Calculated properties

rev-vdW-DF2 run on adsorbed CN layer on ZrAl3(110) (D0₂₃ structure, Al-terminated), cell cross-section 1.47 nm^2 finished: work function at a coverage of 0.7 per nm² = 4.39 eV, adsorbate Bader charge, averaged over the adlayer, at 0.7 adsorbates/nm² = -1.14 e, work function at a coverage of 2.7 per nm² = 4.67 eV, adsorbate Bader charge, averaged over the adlayer, at 2.7 adsorbates/nm² = -2.38 e
PBEsol on rescaled r2SCAN geometries run on AsNb in I41md, freestanding [100]-oriented nanowire, 1.65 nm in diameter,, Nb21As21 per period, 42 atoms in total (remark: this method missed its lab check on elements' work functions; partly reconstructed from the ideal cut) finished: WF = 4.07 eV